the gas-phase dissociation Ta(NH2)4⁺ → Ta(NH2)3⁺ + NH2
functional: ωB97M-V//ωB97X-D3(BJ)
remark: not checked against measurements
dissociation energy at 0 K: 4.58 eV